With r²SCAN+rVV10, we obtain for amorphous Ge32Se35Te33 (remark: a learned potential made the glass) a constant-volume specific heat (harmonic approximation, 500 K) of 0.264 J/(g K) and a constant-volume specific heat (harmonic approximation, 600 K) of 0.265 J/(g K).

Calculations on a-Se₃₉Ge₃₂Te₂₉ with r²SCAN+rVV10 (remark: a learned potential made the glass; this method failed its lab check; its conductivities tend to be low) yield a harmonic (Allen-Feldman) thermal conductivity at 600 K of 0.138 W/(m·K).

With r²SCAN+rVV10, we obtain for amorphous La49Ti23Zr16Sc12 oxide (remark: a learned potential made the glass; this method failed its lab check; its conductivities tend to be low) a κAF at 300 K of 0.822 W/(m·K) and a Dth at 300 K of 0.355 mm²/s.

With r²SCAN+rVV10, we obtain for amorphous Hf59La30Si11 oxide (remark: a learned potential made the glass) a density of 7.546 g/cm3, a modulus of elasticity in tension of 102.366 GPa, a mean coordination of the cations of 6.240, an average bond distance of 2.204 Å and a formation energy per atom of -3.680 eV per atom.